First-principles data

orthorhombic AuNa2Sb [Cmcm, No. 63], temperature: 600, carriers: electrons, doping: 19 / r2SCAN / mobility of electrons at 600 K by AMSET along the second-best axis: 28 cm²/(V s) / share of polar phonons in the pure crystal's scattering of electrons at 600 K: 96 % / rate at which polar phonons scatter electrons in the pure crystal at 600 K: 80.1 per ps / mobility with 10¹⁹ electrons per cm³ at 600 K by AMSET: 74 cm²/(V s) / conductivity with 10¹⁹ electrons per cm³ at 600 K by AMSET: 120 S/cm / peak power factor with electrons at 600 K by AMSET along the best axis: 43.9 μW/(cm K²)
ZnRh2Se4 [Fd-3m], temperature: 600, carriers: electrons, doping: 19 / r2SCAN / mobility of electrons at 600 K by AMSET along the second-best axis: 262 cm²/(V s) / share of polar phonons in the pure crystal's scattering of electrons at 600 K: 86 % / rate at which polar phonons scatter electrons in the pure crystal at 600 K: 12.5 per ps / mobility with 10¹⁹ electrons per cm³ at 600 K by AMSET: 149 cm²/(V s) / conductivity with 10¹⁹ electrons per cm³ at 600 K by AMSET: 238 S/cm / electrons' deformation potential: 3.1 eV